Computed values

TiSrO$_2$Se (Pmm2); SevenNet-0 (machine-learned potential) (remark: doubtful: it relaxed to a cell whose proportions differ from the given one's by over 8%; without LO-TO splitting); top optical phonon: 794 cm-1
MnKI$_3$ (P6$_3$/mmc); SevenNet-l3i5 (machine-learned potential) (remark: without LO-TO splitting); top optical phonon: 166 cm-1
ordered Hf$_{0.6}$Ti$_{0.4}$N (Immm); PET-OMat-S (machine-learned potential) (remark: without LO-TO splitting); top optical phonon: 551 cm-1
Na2PdAs2 (Cmcm); PBEsol (remark: without LO-TO splitting); top optical phonon: 285 cm-1
AlGaO$_3$ (I4/mcm); SevenNet-0 (machine-learned potential) (remark: without LO-TO splitting); top optical phonon: 1188 cm-1
Ta$_3$Hf$_2$N$_5$ (R$\bar{3}$m); PET-OMat-S (machine-learned potential) (remark: without LO-TO splitting); top optical phonon: 542 cm-1
ordered Mg$_{0.8}$Cd$_{0.2}$O (I4/m); MACE-MPA-0 (machine-learned potential) (remark: without LO-TO splitting); top optical phonon: 529 cm-1
InCu$_2$La (Fm$\bar{3}$m), under uniaxial strain of -4.5% in the [111] direction; PET-OMat-S (machine-learned potential) (remark: without LO-TO splitting); top optical phonon: 156 cm-1
cubic perovskite rubidium calcium chloride; MACE-MPA-0 (machine-learned potential) (remark: without LO-TO splitting); top optical phonon: 247 cm-1
ordered Ga$_{0.5}$Al$_{0.5}$As$_{0.5}$Sb$_{0.5}$ (R3m); PBEsol (remark: without LO-TO splitting); top optical phonon: 323 cm-1
AlScCu$_2$O$_4$ (P$\bar{3}$m1); PBE (remark: without LO-TO splitting); top optical phonon: 732 cm-1
WTa$_2$C$_3$ (C2/m); PBEsol (remark: without LO-TO splitting); top optical phonon: 708 cm-1
SnSi2Ge3 (I-4m2), +0.75% biaxial strain in the (001) plane; PBE (remark: without LO-TO splitting); top optical phonon: 373 cm-1
AgCo$_7$Ta$_4$ (C2/m); EAM (force field) (remark: without LO-TO splitting); top optical phonon: 404 cm-1
TaTiGe$_2$ (Cmmm); PET-OMat-S (machine-learned potential) (remark: without LO-TO splitting); top optical phonon: 277 cm-1
SnMoS$_4$ (P2/m); rVV10 (remark: without LO-TO splitting); top optical phonon: 328 cm-1
AgLi$_2$SbO$_4$ (P$\bar{6}$m2); PET-MAD-S 1.6 (machine-learned potential) (remark: without LO-TO splitting); top optical phonon: 631 cm-1
TlCr$_2$ (I4/mmm), +3% (001) biaxial strain; PBEsol (remark: without LO-TO splitting); top optical phonon: 309 cm-1
Al2InGa3As6 (P31m), -0.8% biaxial strain in the (0001) plane; GFN1-xTB (tight binding) (remark: without LO-TO splitting); top optical phonon: 361 cm-1
gallium(II) chloride (Pnna); PET-OMat-S (machine-learned potential) (remark: without LO-TO splitting); top optical phonon: 360 cm-1
Al8Te3Se3S2 (P3m1); MACE-MPA-0+D3(BJ) (machine-learned potential) (remark: without LO-TO splitting); top optical phonon: 408 cm-1
manganese niobate (P4$_2$/mnm); SevenNet-l3i5 (machine-learned potential) (remark: without LO-TO splitting); top optical phonon: 820 cm-1
CaB$_2$SnO$_6$ (R$\bar{3}$), at 12 GPa; PBEsol (remark: without LO-TO splitting); top optical phonon: 1279 cm-1
CuPt-ordered In2PAs (R3m); PBEsol (remark: without LO-TO splitting); top optical phonon: 304 cm-1
LiZnPS4 (I-4); r2SCAN (remark: without LO-TO splitting); top optical phonon: 548 cm-1
NbTi$_2$N$_2$ (R3m); PET-OMAD-S (machine-learned potential) (remark: without LO-TO splitting); top optical phonon: 593 cm-1
Ge$_2$Ga$_2$Se$_5$ (P$\bar{3}$m1); LDA (remark: without LO-TO splitting); top optical phonon: 235 cm-1
ordered Hg$_{0.5}$Zn$_{0.5}$Te (P$\bar{4}$m2), under uniaxial strain of -3% in the [001] direction; PET-OMat-S (machine-learned potential) (remark: without LO-TO splitting); top optical phonon: 158 cm-1
MgSiNSb (P3m1), +2% uniaxial strain along [0001]; SevenNet-0+D3(BJ) (machine-learned potential) (remark: doubtful: it relaxed to a cell whose proportions differ from the given one's by over 8%; without LO-TO splitting); top optical phonon: 819 cm-1
ordered In$_{0.5}$Al$_{0.5}$As$_{0.5}$Sb$_{0.5}$ (R3m), -3.6% (0001) biaxial strain, out-of-plane dimension fixed; PET-OMAD-S (machine-learned potential) (remark: without LO-TO splitting); top optical phonon: 367 cm-1
AlGa$_2$ScO$_6$ (Cm); SevenNet-l3i5 (machine-learned potential) (remark: without LO-TO splitting); top optical phonon: 746 cm-1
Sn6C5 (C2/m); PET-OMat-S (machine-learned potential) (remark: without LO-TO splitting); top optical phonon: 467 cm-1